{"compound": "Li2MgNb4O8", "space_group": "R-3m", "system": "gap: G0W0", "method": "the Bethe-Salpeter equation (on r2SCAN's bands, from G0W0's gap), with any spin-orbit correction", "lowest bright exciton energy (incl. any SOC shift) [eV]": 2.35}
{"compound": "tetragonal Ba2HfTiO6", "space_group": "#123", "system": "gap: G0W0", "method": "derived from HSE06, and from the Bethe-Salpeter equation (on r2SCAN's bands, from G0W0's gap), with any spin-orbit correction", "lowest bright exciton energy (incl. any SOC shift) [eV]": 3.42}
{"compound": "In2P2O7", "space_group": "P21/c", "method": "derived from HSE06, and from the Bethe-Salpeter equation (on r2SCAN's bands, from G0W0's gap), with any spin-orbit correction", "lowest bright exciton energy (incl. any SOC shift) [eV]": 5.60}
{"compound": "triclinic (BF3)(SOClF)(CF4)2", "space_group": "#1", "system": "gap: G0W0", "method": "derived from HSE06, and from the Bethe-Salpeter equation (on r2SCAN's bands, from G0W0's gap), with any spin-orbit correction", "lowest bright exciton energy (incl. any SOC shift) [eV]": 5.21}
{"compound": "monoclinic Na3NbO4 (sodium orthoniobate)", "space_group": "#15", "method": "derived from HSE06, and from the Bethe-Salpeter equation (on r2SCAN's bands, from G0W0's gap), with any spin-orbit correction", "lowest bright exciton energy (incl. any SOC shift) [eV]": 5.15}
{"compound": "rhombohedral NaTeO3", "space_group": "#146", "system": "gap: G0W0", "method": "derived from HSE06, and from the Bethe-Salpeter equation (on r2SCAN's bands, from G0W0's gap), with any spin-orbit correction", "lowest bright exciton energy (incl. any SOC shift) [eV]": 2.42}
{"compound": "MoO3", "space_group": "R3c", "system": "gap: G0W0", "method": "derived from HSE06, and from the Bethe-Salpeter equation (on r2SCAN's bands, from G0W0's gap), with any spin-orbit correction", "lowest bright exciton energy (incl. any SOC shift) [eV]": 3.53}
{"compound": "monoclinic LiSbO2", "space_group": "#14", "system": "gap: G0W0", "method": "derived from HSE06, and from the Bethe-Salpeter equation (on r2SCAN's bands, from G0W0's gap), with any spin-orbit correction", "lowest bright exciton energy (incl. any SOC shift) [eV]": 4.44}